Calculated properties

Calculations on amorphous Ti45W30N25 (melt-quenched, atoms at rest) with r²SCAN + Kubo-Greenwood on PBEsol geometries (remark: this method missed its lab check on glasses; its elements have begun to separate, so it may depend on the cell's size; a learned potential made the glass) yield a residual (temperature-independent) part of the resistivity of 189 μΩ-cm.
With hybrid DFT (HSE06), we obtain for a Mg dopant on a Zr site in monoclinic zirconium(IV) oxide (space group P21/c, #14) (net spin 1 μB at charge -1 and 0 μB at charge -2) (remark: one charge is never the lowest (negative U); such barriers missed their lab check, and real ones can be far lower) an Eb,n (classical, CC diagram, q = -1 before capture) of 1.60 eV.
With PBEsol (partly with r²SCAN force constants) + T-matrix and Boltzmann transport, we obtain for a W dopant on an In site in zincblende indium monoarsenide (space group F-43m, #216) (charge +1, 2 unpaired electrons, no free-carrier scattering, 1e20 defects/cm³) (remark: the same calculation in r2SCAN missed its lab check on dopants that give free carriers; the defect's scattering is probably a little low; leaves out scattering by the defect's spin or reorientation; the host's gap nearly or wholly closes in this functional) a κL (300 K, boundary MFP 20 nm) of 2.57 W/m·K, a κL (300 K, boundary MFP 100 nm) of 5.03 W/m·K and a κL (300 K, boundary MFP 1000 nm) of 9.33 W/m·K.
With transition-state theory with Eckart tunneling on CCSD(T)//ωB97X-D3(BJ), we obtain for the protonolysis reaction SiI(CH3)3(g) + HI(g) → SiI2(CH3)2(g) + CH4(g) (remark: the same calculation in ωB97M-V missed its lab check on rates; its basis overbinds saddles with such heavy atoms, so the barrier is probably too low) a log₁₀[k∞(100 °C)/(cm³ molec⁻¹ s⁻¹)] of -36.2, a log₁₀[k∞(200 °C)/(cm³ molec⁻¹ s⁻¹)] of -31.4, a log₁₀[k∞(300 °C)/(cm³ molec⁻¹ s⁻¹)] of -28.3 and a log₁₀[k∞(400 °C)/(cm³ molec⁻¹ s⁻¹)] of -26.1.
With ωB97M-V/SMD//B3LYP-D4, we obtain for aqueous Ge–N bond cleavage by H2O in GeF3-NHGe(OH)3 (oxidized Ge nitride surface cluster) (3 further explicit waters, in pure water, associative path) (remark: this method missed its lab check) a ΔGRC relative to isolated reactants (T = 25 °C) of 11.3 kJ mol⁻¹, a ΔG(INT1, adduct) at 25 °C relative to separated reactants of -15.7 kJ mol⁻¹, a relative Gibbs energy of the adduct INT2 (25 °C, separated reactants as zero) of -24.4 kJ mol⁻¹, a relative Gibbs energy of the third transition state (hydrogen transfer, 25 °C, separated reactants = 0) of -18.6 kJ mol⁻¹, a Gibbs energy of the third reaction intermediate (adduct) minus the summed Gibbs energies of the individual reactants at 25 °C of -35.0 kJ mol⁻¹ and a ΔG(TS4) vs. separated reactants (Ge-O formation, 25 °C) of -23.1 kJ mol⁻¹.
Calculations on the etch step CH3F(g) → CH3 (on 1 Ta) + F (on 1 Ta) (CH3F breaking its C-F bond) on bare cubic TaN(100), distorted (1.54 nm² cell) with rev-vdW-DF2//r²SCAN+rVV10 (remark: not checked against measurements; its electronic state is in doubt; the ideal slab's distortion is peculiar to this cell) yield an activation barrier relative to the adsorbed state of 0.45 eV, a ΔETS (relative to the separated reactants) of 0.21 eV, a reverse activation barrier, Ea,rev of 3.20 eV and an overall barrier height, max(Ej − Ei) for state j after state i of 0.45 eV.
With DFT (r2SCAN), we obtain for interstitially incorporated Au in amorphous W64B20N16 (relaxed from the largest voids, mean over sites) (remark: this method missed its lab check; a learned potential made the glass; other atoms move most in some hops; the glass settled further at some sites; single hops understate the barrier to diffusion) an energy barrier of the most facile single hop of 2.13 eV and a saddle-point solution energy of the lowest-barrier hop vs. bulk Au of 3.51 eV.
Calculations on Ti on Mg's site next to interstitial H in MgO (space group Fm-3m) (in its lowest form at each charge) with DD-r²SCAN (remark: not checked against measurements) yield a transition level ε(+1/0) measured from the VBM of 4.94 eV, a pressure coefficient of the (+1/0) transition level relative to the valence band maximum of 17 meV/GPa and a shift per unit pressure of the (+1/0) trap depth measured from the conduction band edge, EC − ET of 48 meV/GPa.
With r²SCAN ΔSCF on r²SCAN+rVV10 geometries, we obtain for a C atom (bonded to 3 F and C; one of 2 alike) of intact adsorbed hexafluoroacetylacetone (enol) on bare anatase TiO2(101) (coverage 0.86 per nm²) (remark: not checked against measurements; at best metastable, as a reacted form is lower) a C 1s binding energy shift referenced to gas-phase 1,1,1,5,5,5-hexafluoro-2,4-pentanedione (C bonded to 3 F and C), mean over 2 such atoms of -1.36 eV, an initial-state part of the C 1s shift (relative to C bonded to 3 F and C in gaseous Hhfac, a mean over 2 such atoms) of -0.04 eV and a final-state (screening) part of the C 1s shift (relative to C bonded to 3 F and C in gaseous Hhfac, a mean over 2 such atoms) of -1.32 eV.
Calculations on extra O atom at an interstitial site near the amorphous Al2O3/amorphous InGaZnO4 interface (1.5 Å into the amorphous InGaZnO4 from interface 2, bonded to 1 In + 2 O at charge +2, bonded to 1 Al + 1 Ga + 1 In + 1 Zn at charge -2) with hybrid DFT (HSE06) (remark: one site in one model; includes a wider rearrangement of the stack; not converged with the cell's size; its depth differs with its charge; this method missed its lab check; includes rebonding) yield a configuration-coordinate difference ΔQ between the +1 and -2 charge states of 21.0 amu^½ Å.
Calculations on an ordered monolayer of the carboxylic acid C7HF5O2 (R-COOH → RCOO* + H*, R = pentafluorophenyl, H* on a surface anion) on unmodified AlN (10-10) surface (2.59 molecules per nm², 2 per cell) with rev-vdW-DF2 (remark: this kind of calculation missed its lab check; such tilts were far too large) yield a mean polar angle of the tail axes w.r.t. the surface normal of 26.5 °.
With ωB97M-V//ωB97X-D3(BJ), we obtain for the gas-phase dissociation PtCl2(PMe3)⁺ → PtCl2⁺ + PMe3 (remark: not checked against measurements) a ΔE of dissociation at 0 K of 5.46 eV.
Calculations on a Zr dopant on a Hf site complexed with a La dopant on a Hf site in monoclinic hafnium(IV) oxide (space group P21/c, #14) (charge 0, spin 1/2, about C1 symmetry, nucleus: O with 2 Hf at 2.04 to 2.10 Å, 1 O at 2.09 Å and 1 La at 2.36 Å, with the most spin) with hybrid DFT (HSE06) yield an integrated p spin density inside the atomic PAW sphere of 0.427 electrons.
Calculations on an O atom (neighbours Zn at 1.93 Å (which has 4 O), Zn at 1.94 Å (4 O), Zn at 2.01 Å (5 O), Zn at 2.18 Å (5 O)) in amorphous InZnO_x (In/Zn = 1/5) (defect-free, quenched sample 2, 1 eV broadening, energy scale calibrated to ZnO's measured peak) with LAK with a full core hole on r²SCAN geometries (remark: not checked against measurements; a learned potential made the glass) yield a cross section at the 1st of 3 maxima in the O K-edge NEXAFS spectrum of 1.04 Mb, an oxygen K-edge photoabsorption cross section at peak 2 of 3 of 1.00 Mb and an absolute height of the 3rd of 3 oxygen K-edge absorption peaks of 0.46 Mb.
Calculations on Sc(acac)3 adsorbed on Al/Sc-terminated Al3Sc(111) precovered with 2.5 CH3CH(CH2)CH3 per nm² (2.03 nm² cell, acac: acetylacetonate) with rev-vdW-DF2 (remark: a rough estimate, and no saddle) yield a penetration energy of the molecule through the preadsorbed layer vs. gas phase of 0.13 eV.
Calculations on the reaction SiH2I2* → SiH2I* + I* on Si-terminated C54-TiSi2(111) precovered with 10.3 Cl per nm² (1.36 nm² cell) with rev-vdW-DF2 (remark: this method missed its lab check on clean surfaces' barriers; the layer has a lower arrangement that the search missed; the barrier may be too high, as the path starts above the reactants' lowest state; the surface itself rearranges; counts from the reactant's rearranged layer; the top may be too high, as its layer is in a higher form than the reactant's; may include a further rebuilding of the surface; no saddle was found on the path) yield an Ea,app along the proposed path (gas-phase reactant as reference) of 1.81 eV.